{"compound": "Ta2AuAl intermetallic", "space_group": "P4/mmm", "method": "BEEF-vdW", "elastic Debye temperature θ_D [K]": 291.2}
{"compound": "HfTiPd4Al2 intermetallic", "space_group": "P-6m2", "system": "(11-20) facet, 10.6 Å thick film", "method": "r2SCAN+D3(BJ)", "E_surf [J/m^2]": 2.25}
{"compound": "calcium hexafluoroplumbate (CaPbF6)", "space_group": "Fm-3m", "method": "WC", "computed ε(lowest unoccupied) − ε(highest occupied) [eV]": 3.541}
{"compound": "VNbCSn", "space_group": "P-6m2", "method": "DFT-HSE06", "DOS within ~0.2 eV of E_F [states/eV per atom]": 0.433}
{"compound": "LaScNiP2 (lanthanum scandium nickel phosphide)", "space_group": "P63mc", "method": "DFT-HSE06", "remark": "doubtful: it includes the strain energy of another functional's geometry", "heat of formation [eV/atom]": -1.52}
{"compound": "TaRu3Al2", "space_group": "P4/mmm", "system": "Zr substituting for Ta, 1 in 4", "method": "DFT-HSE06", "DOS within ~0.4 eV of E_F [states/eV per atom]": 0.272}
{"compound": "SrAuCuGe2 (strontium gold copper germanide)", "space_group": "I-4m2", "system": "Si atom occupying a Ge lattice site (Si_Ge), substituted fraction x = 1/10", "method": "PET-MAD-S 1.6 (machine-learned potential)", "substitutional energy [eV]": -0.04}
{"compound": "BaSrBiF2 (barium strontium bismuth fluoride)", "space_group": "I4mm", "system": "(100) facet, 4.1 Å thick film", "method": "DFT-PBEsol", "remark": "doubtful", "DOS within ~0.2 eV of E_F [states/eV per atom]": 0.467}
{"compound": "ordered Rb0.8K0.2I", "space_group": "I4/mmm", "method": "DFT-r2SCAN", "heat of formation [eV/atom]": -1.84}
{"compound": "LaAgO (lanthanum silver oxide)", "space_group": "P4/nmm", "system": "(100) facet, 8.0 Å thick film", "method": "DFT-PBEsol", "electron affinity (EA) [eV]": 2.53}
{"compound": "MgY2ScC", "space_group": "P4/mmm", "system": "neutral Y vacancy, 30-atom cell, from the pure elements", "method": "DFT-HSE06", "remark": "doubtful: it includes the strain energy of another functional's geometry", "formation energy [eV]": 3.87}
{"compound": "In6GaN7 (indium gallium nitride)", "space_group": "I-4m2", "method": "PET-MAD-S 1.6 (machine-learned potential)", "elastic constant C44 [GPa]": 87.71, "Poisson's ratio from the Hill-averaged bulk and shear moduli": 0.320, "theoretical Vickers hardness (H_v, empirical model) [GPa]": 8.875}
{"compound": "Mg3ZrTa2Zn3Sn3", "space_group": "P-1", "method": "DFT-r2SCAN", "computed E_g [eV]": 0.00}
{"compound": "Ru2Pt3 intermetallic", "space_group": "R-3m", "method": "r2SCAN+SOC", "DOS within ~0.4 eV of E_F [states/eV per atom]": 1.012}
{"compound": "CsAgTeCl6", "space_group": "P312", "method": "DFT-HSE06", "computed minimum vertical band gap [eV]": 3.737}
{"compound": "ZrNbCN", "space_group": "P3m1", "system": "Ta substituting for Zr (site 3 of 3), 1 in 12", "method": "DFT-HSE06", "DOS within ~0.4 eV of E_F [states/eV per atom]": 0.213}
{"compound": "AgInGa2", "space_group": "P4/mmm", "system": "Au substituting for Ag, 1 in 8", "method": "DFT-HSE06", "substitutional energy [eV]": -0.39}
{"compound": "LiLuTe2 (lithium lutetium telluride)", "space_group": "P-3m1", "system": "(11-20) facet, 8.4 Å thick film", "method": "TASK", "IP [eV]": 5.61}
{"compound": "BaSr3Zn3F14 (barium strontium zinc fluoride)", "space_group": "P31m", "method": "DFT-PBEsol", "mean atomic volume [Å^3/atom]": 13.8}
{"compound": "Fe5Si3 (iron silicide)", "space_group": "P63/mcm", "experimental value": "ordered moment 1.55 μB (Mn5Si3 type, for Fe, other of two inequivalent Fe sites)", "method": "MGGAC", "DOS within ~0.4 eV of E_F [states/eV per atom]": 0.663, "DOS spin polarization near E_F [%]": -61.40, "highest spin magnetic moment among all atomic sites [Bohr magnetons]": 2.365}
{"compound": "Ag2Cu2O3 (silver copper oxide)", "space_group": "Fddd", "method": "DFT (LDA)", "DOS within ~0.4 eV of E_F [states/eV per atom]": 0.440, "highest spin magnetic moment among all atomic sites [Bohr magnetons]": 0.000}
{"compound": "Cd4HfSnO8 (cadmium hafnium tin oxide)", "space_group": "P2/m", "system": "neutral missing O atom (v_O) (next to 4 Cd and 1 Sn), 28-atom host supercell, chemical potentials taken from the elemental phases", "method": "SevenNet-l3i5 (machine-learned potential)", "formation energy [eV]": 3.63}
{"compound": "Li3MnPt4Sn4 intermetallic", "space_group": "P-43m", "method": "DFT (LDA)", "remark": "not the ground state", "net magnetization [μ_B/atom]": 0.30}
{"compound": "Zr2ZnAl", "space_group": "I4/mmm", "system": "Pb substituting for Al, 1 in 8", "method": "PET-OMat-S (machine-learned potential)", "substitutional energy [eV]": 0.74}